First-principles data

a-Si3N4 with 4.3 NH2/nm² and 4.3 NH/nm², reaction [C5HF6O2]* + Mo(CO)6 → [C5HF6O2]Mo(CO)5* + CO at a full inhibitor layer of hexafluoroacetylacetone (enol) (bound by Hhfac + NH2* → C5HO2F6* + NH3; 1.7 per nm²), less one molecule per cell,, lateral cell area 1.16 nm², under 10 Pa of gas by transition-state theory on HSE06-D3(BJ)//r2SCAN+rVV10 (remark: not checked against measurements; its edge-sharing tetrahedra may be unusually reactive; one patch of a glass that a learned potential made; the slab has a lower form; with estimated vibrations) -> log10 of the net rate per site in s⁻¹, ignoring competing reactions (150 °C) -9.5, log10 of the net rate per site in s⁻¹, ignoring competing reactions (250 °C) -7.6, log10 of the net rate per site in s⁻¹, ignoring competing reactions (350 °C) -6.3
an isolated pair of neutral V and Tc atoms, lowest electronic state found, spin-unrestricted by scalar-relativistic CCSD(T) (remark: unlike r2SCAN's) -> net number of unpaired spins (0.45 Å apart) 2, net number of unpaired spins (0.5 Å apart) 2